Computed values

When an In atom (bonded to 6 O; 2.02 Å from the defect) at an O vacancy (charge +2; the missing O was bonded to 1 In and 3 Zn; nearest metals In at 2.0 Å, Zn at 2.0 Å, Zn at 2.3 Å, Zn at 3.1 Å and Zn at 3.2 Å) in low-density amorphous structure of InGaZnO4 at 4.75 grams per cubic centimetre is calculated with HSE06 on r2SCAN geometries (remark: such values missed their lab check, which had only other elements; a learned potential made the glass), the ¹¹⁵In C_Q is 225 MHz.